At the DFT (r2SCAN) level, a (100)-oriented Co9Si2Sm surface [#141] shows an E_ads(O) from r2SCAN of -1.22 eV, an E_ads(C) from r2SCAN of 1.15 eV and a carbon adsorption energy minus oxygen adsorption energy with the r2SCAN meta-GGA functional of 2.375 eV. At the DFT (r2SCAN) level, a (102)-oriented CoGa2Ni surface [#123] shows an E_ads(O) from r2SCAN of -0.01 eV, an E_ads(C) from r2SCAN of 2.57 eV and a carbon adsorption energy minus oxygen adsorption energy with the r2SCAN meta-GGA functional of 2.58 eV. At the DFT (r2SCAN) level, a (11-21)-oriented NiPW surface [#189] shows an E_ads(O) from r2SCAN of -1.46 eV, an E_ads(C) from r2SCAN of 1.37 eV and a carbon adsorption energy minus oxygen adsorption energy with the r2SCAN meta-GGA functional of 2.822 eV. According to DFT (r2SCAN), a (111)-oriented CuF5Rb2 surface [#123] has an E_ads(O) from r2SCAN of 4.207 eV. According to DFT (r2SCAN), a (10-10)-oriented C36 Fe2Zr surface has an E_ads(O) from r2SCAN of -3.047 eV. At the DFT (r2SCAN) level, the (10-10) surface of TmMn6Ge6 [P6/mmm] shows an E_ads(O) from r2SCAN of -1.40 eV, an E_ads(N) from r2SCAN of -1.43 eV and a nitrogen adsorption energy minus oxygen adsorption energy with the r2SCAN meta-GGA functional of -0.028 eV.